Simulation summary

compound & space group & case & method & remark & result \\
\hline
VMoW2O10 & #8 & - & DFT-PBEsol & - & net spin moment 0.11 μ_B/atom \\
K3SbS4 (potassium thioantimonate) & #217 & (001) facet, 7.7 Å film & PW91 & doubtful: it includes the strain energy of another functional's geometry & surface energy 0.27 J/m^2 \\
CdZn4S4Te & R3m & - & DFT-PBE & - & wavenumber of the lowest-lying optical phonon at the Brillouin zone centre (negative if imaginary) 33.34 cm^-1 \\
TiMoN2 & #156 & - & DFT-PBEsol & - & a-axis length 2.845 angstrom; lattice parameter c 11.03 angstrom \\
Ta2W2CN3 & #42 & - & rSCAN & doubtful: it includes the strain energy of another functional's geometry & formation energy -0.81 eV/atom \\
BaSr2HfTi2O9 & #164 & - & DFT-PBE & - & formation energy -3.22 eV/atom \\
Mn3Ir & #194 & - & DFT-PBEsol & - & atomic volume 11.3 A^3/atom \\
In3GaAl2P6 & #115 & neutral Al self-interstitial (Al_i), 24-atom cell, from the pure elements & MACE-MPA-0 (machine-learned potential) & - & formation energy E_f 2.35 eV \\